Simulation summary

According to DFT-PBEsol, the (100) surface of HfNiGeSi (Pmn21) (5.8 Å film) has a work function Φ of 4.30 eV.
According to SCC-DFTB+LJ (tight binding), N$_{C}$ in C (Fmmm) (1 in 48) (remark: doubtful) has a total spin magnetic moment of the cell of 0.000 μ_B and a highest spin moment of any atom of 0.000 μ_B.
According to DFT (LDA), a sheet of Fe2SSe (P4mm) (1 layer) has a near-Fermi-level density of states (DOS, window half-width ≈ 0.2 eV) of 0.615 states/eV per atom.
According to DFT-PBE, TaWN$_2$ (P$\bar{6}$m2) has a near-Fermi-level density of states (DOS, window half-width ≈ 0.4 eV) of 0.392 states/eV per atom.
At the SevenNet-0+D3(BJ) (machine-learned potential) level, neutral F$_{i}$ in ordered In$_{0.25}$Ga$_{0.25}$Al$_{0.5}$N (P$\bar{4}$2m) (32-atom cell, from the pure elements) shows a formation energy E$_f$ of -0.23 eV.
According to vdW-DF, ordered CdSe$_{0.5}$Te$_{0.5}$(11$\bar{2}$0) surface (R3m) (8.9 Å film) has an electron affinity χ of 4.23 eV.
According to vdW-DF-cx, Se substituting for N in HfZrCN (R3m) (1 in 7) has a near-Fermi-level density of states (DOS, window half-width ≈ 0.4 eV) of 0.259 states/eV per atom.
At the PET-OMat-S (machine-learned potential) level, a neutral P vacancy (site 2 of 6) in β-RuP4 (P-1) (30-atom cell, P-rich) shows a formation energy E$_f$ of 2.78 eV.
At the MACE-MPA-0 (machine-learned potential) level, LaTeO (Cmce) shows a Voigt–Reuss–Hill shear modulus of 22.41 GPa, a Hill Young's modulus E$_H$ of 60.05 GPa, a highest zone-center phonon frequency of the computed cell of 407.2 1/cm, a ν$_H$ of 0.340, a longitudinal sound speed in the polycrystalline material of 3.713 km/s and a speed of sound (shear waves, polycrystal) of 1.828 km/s.
According to optB88-vdW, a freestanding sheet of ordered In$_{0.75}$Ga$_{0.25}$Se (Pm) (1 layer) (remark: doubtful) has an ionization potential (IP) of 6.13 eV.
According to DFT-PBE, GaInNAs (R3m) (remark: without LO-TO splitting) has a maximum zone-center phonon frequency (no LO-TO splitting) of 466 1/cm.
At the PBE+D3(BJ) level, Cd2SbPS6 (Cm) shows a conduction-band effective mass of 0.25 mₑ.